Simulation summary

triclinic SiGe₃N₄O₂ (space group No. 1), +1.5% biaxial strain in the (001) plane by DFT-r2SCAN -> CBM effective mass 0.37 m0
tetragonal Sn₄CuPd (space group No. 123), on the lattice of PdAgSn4 by DFT-r2SCAN -> compression modulus 55 GPa
CaPb2Te3 (space group Immm), -0.5% uniaxial strain along [010] by DFT-r2SCAN -> volume per atom 34.2 Å³/atom
monoclinic Au₄Pd₃Hf₂ (space group No. 12), +1.6% uniaxial strain along [010] by DFT-r2SCAN -> average DOS within approximately ±0.2 eV of the Fermi level 0.314 states/eV per atom, E(ε) − E(0) 1.443 meV per atom, uniaxial normal stress (compression negative) 1.651 GPa
B5P2NSb2 (space group R3m) by HLE17 -> calculated bandgap energy 0.00 eV
tetragonal zinc selenate (space group No. 88) by r2SCAN+D3(BJ) (remark: doubtful: two programs disagree under rev-vdW-DF2) -> unit-cell edge length c 13.63 Å
orthorhombic ZnCdTe₂ (space group No. 39) by DFT-PBEsol -> energy relative to the I4̄2d ordering 2.247 meV per atom
tetragonal ZnHg₂CdTe₄ (space group No. 82), +1.6% biaxial strain in the (001) plane by SOGGA -> E(ε) − E(0) 2.146 meV per atom, average in-plane normal stress (+ tensile, − compressive) 0.678 GPa
rutile-type iridium(IV) oxide, +2.25% shear strain between [110] and [001] by r2SCAN+rVV10 -> average DOS within approximately ±0.2 eV of the Fermi level 0.465 states/eV per atom, E(ε) − E(0) 1.924 meV per atom, shear stress component 2.598 GPa
tetragonal CuYSi (space group No. 129) by DFT-PBEsol -> theoretical density 5.599 g/cm3, average nearest-neighbor distance 2.620 Å, a 4.044 Å, unit-cell edge length c 6.547 Å, mean distance between the yttrium site and the 9 closest atoms 2.931 Å
rhombohedral PbMo₃Nb₃Ge (space group No. 146), +1% uniaxial strain along [0001] by PET-OMat-S (machine-learned potential) -> E(ε) − E(0) 0.900 meV per atom, uniaxial normal stress (compression negative) 1.718 GPa
trigonal NiMnS₂O₈ (space group No. 164) by HSE12s (remark: doubtful) -> hole conductivity effective mass (directional harmonic mean) 2.232 m0
cubic Ni₇Mo (space group No. 225), -3% biaxial strain in the (001) plane by MACE-MPA-0 (machine-learned potential) -> volume per atom 11.1 Å³/atom
tetragonal PtVNb₂ (space group No. 131), spins alternating (100) planes by HSEsol -> magnetization M 0.00 Bohr magnetons per atom
Sc8AlInBi2N4 (space group Imm2) by DFT-r2SCAN -> volume per atom 17.2 Å³/atom
Sr4Ir4Ga2SnGe (space group I4mm) by optB88-vdW -> average DOS within approximately ±0.4 eV of the Fermi level 0.485 states/eV per atom